First-principles data

| Compound | Symmetry | Theory | Remark | Energy of formation [eV per atom] |
|---|---|---|---|---|
| B2 Ba1 O7 Sc2 | R32, no. 155 | DFT-r2SCAN | - | -3.20 |
| InNiAu2Sn2 | Immm | DFT (LDA) | doubtful: it includes the strain energy of another functional's geometry | -0.12 |
| ordered Hf0.5Ti0.5C | R-3m, no. 166 | DFT (LDA) | doubtful: it includes the strain energy of another functional's geometry | -0.92 |
| Ga2 N1 Sb1 | Cm, no. 8 | PET-MAD-S 1.6 (machine-learned potential) | - | -0.06 |